Task: estimate the LAK result for CoPdSi2 [P21] (-0.5% biaxial strain in the (001) plane).
Answer: calculated band-gap energy 0.0 eV

Q: What does SevenNet-0 (machine-learned potential) give for W7Re [C2/m]?
A: The formation energy from the elements is 0.0 eV per atom.

Q: What does TPSS give for Hf3CN2 [P6322] (+2.4% biaxial strain in the (0001) plane)?
A: The calculated band-gap energy is 0.0 eV.

Task: estimate the HSEsol result for Pb2AsVO6 [Amm2].
Answer: calculated band-gap energy 2.1 eV

Q: What does PBEsol give for NbAl2 [I4/mmm] (at 6 GPa)?
A: The lattice parameter along the a axis is 3.048 Å, the lattice constant c is 9.984 Å, the density is 5.259 g/cm³, the mean NN distance is 2.691 Å, the distance from niobium to the closest atom in its first coordination shell is 2.755 Å and the longest Nb–neighbour distance in the first coordination sphere is 3.275 Å.

Task: estimate the MACE-MPA-0 (machine-learned potential) result for KLaTe2 [R-3m] (+3% uniaxial strain along [1-100]).
Answer: E(ε) − E(0) 5.030 meV per atom and applied uniaxial stress (σ > 0 for tension) 1.346 GPa

Q: What does r²SCAN give for Ca3YCrO6 [R-3c]?
A: The highest spin magnetic moment among all atomic sites is 2.790 Bohr magnetons.

Q: What does r²SCAN give for Fe2CoPt [R3m] (remark: doubtful: it includes the strain energy of another functional's geometry)?
A: The formation energy from the elements is -0.1 eV per atom.

Task: estimate the CHGNet 0.3.0 (machine-learned potential) result for Sr2ZrTiO6 [P4mm].
Answer: cell volume per atom 14 Å³/atom

Q: What does LDA give for a two-dimensional structure of CrMoO6 (+0.5% biaxial strain in its plane)?
A: The calculated lowest direct band-gap energy E_dir is 1.432 eV.

Q: What does LDA give for Se (elemental selenium) [Pm-3m] (+3.6% biaxial strain in the (001) plane, other dimensions held)?
A: The DOS within ~0.2 eV of EF is 0.530 states/eV per atom.

Q: What does PBEsol give for InAl3PAs3 [Cm]?
A: The formation energy from the elements is -0.4 eV per atom.

Task: estimate the PBE result for Cs4BiNbCl12 [R-3m] (remark: without LO-TO splitting).
Answer: highest-frequency Γ mode without LO–TO splitting 345 cm-1

Task: estimate the CHGNet 0.3.0 (machine-learned potential) result for K3Cl2Br [P-3m1] (+1% biaxial strain in the (0001) plane) (remark: without LO-TO splitting).
Answer: highest-frequency Γ mode without LO–TO splitting 102 cm-1

Q: What does r²SCAN give for a two-dimensional structure of SnO (tin(II) oxide) (+1.2% biaxial strain in its plane)?
A: The mean NN distance is 2.232 Å, the out-of-plane distance between the outermost atoms is 2.313 Å, the distance from oxygen to the closest atom in its first coordination shell is 2.232 Å and the longest O–neighbour distance in the first coordination sphere is 2.232 Å.

Q: What does MACE-MPA-0 (machine-learned potential) give for Au4MnO4 [I-42m] (-1.5% uniaxial strain along [001])?
A: The E(ε) − E(0) is 0.427 meV per atom and the applied uniaxial stress (σ > 0 for tension) is -0.592 GPa.